Calculated properties

Task: estimate the r2SCAN result for a Zn atom (bonded to 4 O; to 5 O without the defect; 2.42 Å from the defect) at an O vacancy (charge 0; the missing O was bonded to 2 In and 2 Zn; nearest metals In at 1.8 Å, In at 2.2 Å, Zn at 2.4 Å, Zn at 3.0 Å and Zn at 3.4 Å) in amorphous In-Ga-Zn-O (In:Ga:Zn = 1:1:4) (remark: not checked against measurements; a learned potential made the glass; it may ionize in a larger cell; with the core hole its sign may differ).
Answer: initial-state Zn 1s core-level shift (CLS) from the mean Zn binding energy in the defect-free film 0.00 eV and Zn 1s binding energy shift without final-state effects, relative to the same atom in the absence of the defect 0.33 eV

Q: What does r2SCAN give for a Zn atom (bonded to 4 O; 3.91 Å from the defect) at an O vacancy holding one H (charge +1; as H on metal; the missing O was bonded to 1 In, 1 Ga and 2 Zn; nearest metals In at 2.0 Å, Zn at 2.3 Å, Zn at 2.4 Å, Ga at 2.7 Å and Zn at 3.5 Å) in amorphous In-Ga-Zn-O (In:Ga:Zn = 1:1:2) (remark: not checked against measurements; a learned potential made the glass; includes a lasting rearrangement of the glass; without the cell's charged background, about 0.2 eV higher per unit of positive charge; with the core hole its sign may differ)?
A: The initial-state Zn 1s core-level shift (CLS) from the mean Zn binding energy in the defect-free film is -0.22 eV and the Zn 1s binding energy shift without final-state effects, relative to the same atom in the absence of the defect is 0.11 eV.

Task: estimate the r2SCAN result for a Zn atom (bonded to 5 O; 3.60 Å from the defect) at an O vacancy holding one H (charge -1; as H on metal; the missing O was bonded to 3 In and 1 Ga; nearest metals Ga at 1.5 Å, Zn at 1.9 Å, Ga at 2.2 Å, Zn at 3.2 Å and Ga at 3.3 Å) in amorphous InGaZnO4 (remark: not checked against measurements; a learned potential made the glass; metals trap two of the electrons, and in HSE06 such forms are almost never as stable as charge +1; without the cell's charged background, about 0.2 eV higher per unit of positive charge; with the core hole its sign may differ).
Answer: initial-state Zn 1s core-level shift (CLS) from the mean Zn binding energy in the defect-free film 0.10 eV and Zn 1s binding energy shift without final-state effects, relative to the same atom in the absence of the defect 0.03 eV

Task: estimate the r2SCAN result for a Zn atom (bonded to 3 O; to 4 O without the defect; 1.92 Å from the defect) at an O vacancy (charge 0; the missing O was bonded to 4 Zn; nearest metals Zn at 1.4 Å, Zn at 1.9 Å, Zn at 1.9 Å, Ga at 3.3 Å and Zn at 3.5 Å) in Ga-Zn-O in the amorphous phase (Ga:Zn at. ratio 1:5) (remark: not checked against measurements; a learned potential made the glass; with the core hole its sign may differ).
Answer: initial-state Zn 1s core-level shift (CLS) from the mean Zn binding energy in the defect-free film 0.43 eV and Zn 1s binding energy shift without final-state effects, relative to the same atom in the absence of the defect 0.55 eV

Task: estimate the r2SCAN result for a Zn atom (bonded to 4 O; 3.94 Å from the defect) at interstitial H (charge -1; as H on metal; nearest metals Zn at 1.6 Å, Zn at 1.7 Å, Zn at 2.7 Å, Zn at 2.8 Å and In at 2.8 Å) in amorphous In-Zn oxide (In:Zn = 1:5) (remark: not checked against measurements; a learned potential made the glass; usually not the lowest form at this charge; without the cell's charged background, about 0.2 eV higher per unit of positive charge; with the core hole its sign may differ).
Answer: initial-state Zn 1s core-level shift (CLS) from the mean Zn binding energy in the defect-free film 0.54 eV and Zn 1s binding energy shift without final-state effects, relative to the same atom in the absence of the defect -0.06 eV

Q: What does r2SCAN give for a Zn atom (bonded to 4 O; 3.12 Å from the defect) at interstitial H (charge -1; as H on metal; nearest metals In at 1.8 Å, Zn at 1.8 Å, In at 3.0 Å, Zn at 3.1 Å and Zn at 3.2 Å) in amorphous In-Ga-Zn-O (In:Ga:Zn = 2:1:2) (remark: not checked against measurements; a learned potential made the glass; usually not the lowest form at this charge; without the cell's charged background, about 0.2 eV higher per unit of positive charge; with the core hole its sign may differ)?
A: The initial-state Zn 1s core-level shift (CLS) from the mean Zn binding energy in the defect-free film is -0.33 eV and the Zn 1s binding energy shift without final-state effects, relative to the same atom in the absence of the defect is -0.06 eV.

Q: What does r2SCAN give for a Zn atom (bonded to 5 O; 3.71 Å from the defect) at an O vacancy holding one H (charge -1; as H on metal; the missing O was bonded to 1 Ga and 2 Zn; nearest metals Ga at 1.5 Å, Zn at 1.7 Å, Zn at 1.8 Å, Zn at 2.7 Å and Ga at 3.3 Å) in amorphous In-Ga-Zn-O (In:Ga:Zn = 1:3:6) (remark: not checked against measurements; a learned potential made the glass; metals trap two of the electrons, and in HSE06 such forms are almost never as stable as charge +1; without the cell's charged background, about 0.2 eV higher per unit of positive charge; with the core hole its sign may differ)?
A: The initial-state Zn 1s core-level shift (CLS) from the mean Zn binding energy in the defect-free film is -0.28 eV and the Zn 1s binding energy shift without final-state effects, relative to the same atom in the absence of the defect is 0.01 eV.

Task: estimate the r2SCAN result for a Zn atom (bonded to 5 O; 3.46 Å from the defect) at an O vacancy holding one H (charge +1; as H on metal; the missing O was bonded to 3 In; nearest metals In at 2.1 Å, In at 2.2 Å, In at 2.6 Å, Zn at 3.3 Å and Zn at 3.5 Å) in amorphous In-Ga-Zn-O (In:Ga:Zn = 3:1:2) (remark: not checked against measurements; a learned potential made the glass; without the cell's charged background, about 0.2 eV higher per unit of positive charge; with the core hole its sign may differ).
Answer: initial-state Zn 1s core-level shift (CLS) from the mean Zn binding energy in the defect-free film -0.12 eV and Zn 1s binding energy shift without final-state effects, relative to the same atom in the absence of the defect -0.20 eV